Calculated properties

* Si-O bond-breaking step for hydrogen silsesquioxane (cluster model SiH$_{2}$(OH)-OSiH$_{3}$) reacting with HF in water, plus 3 explicit H2O, etchant conc. 1 M, proceeding associatively: ωB97M-V/C-PCM//B3LYP-D4 (remark: this method missed its lab check) complexation free energy at 25 °C (reactant complex minus separated reactants) 22.3 kJ/mol, Gibbs free energy of the first transition state (Si-F bond formation and 2 H transfers) relative to the separated reactants at 25 °C 58.9 kJ/mol, free-energy difference at 25 °C (first intermediate, an adduct, minus separated reactants) 50.7 kJ/mol, ΔG(separated reactants → adduct Int2) at 25 °C 30.1 kJ/mol, relative Gibbs energy of the post-reaction complex (25 °C, separated reactants as zero) 18.2 kJ/mol
* gaseous HfI4, name: hafnium tetraiodide: B2GP-PLYP-D3(BJ)//ωB97X-D3(BJ) (remark: not checked against measurements; probably a little low, as the bonds to iodine come out too short) EA_v 1.07 eV, vertical detachment energy of the anion 1.74 eV